Crystal	System	Functional	Remark	Bader charge of the reacting Al atom at the transition state [e]	Bader charge of the reacting S atom at the transition state [e]	Bader charge of the reacting Mo atom at the transition state [e]	Bader charge of the reacting Cl atom at the transition state [e]
amorphous Al2O3 with 7.2 OH per nm²	reaction [CH3S]* + MoO2Cl2 → Cl* + [CH3S]MoO2Cl at a full inhibitor layer of methanethiol (bound by MeSH + OH* → CH3S* + H2O; 4.5 per nm²), 1.11 nm² cell	r2SCAN+rVV10	an unconfirmed saddle; one patch of a glass that a learned potential made; the slab has a lower form	2.56	-0.47	2.37	-0.73